Simulation summary

Calculations on tetragonal CaRuAl$_{2}$ (space group #123) with HSE12+SOC yield a theoretical band gap of 0.00 eV.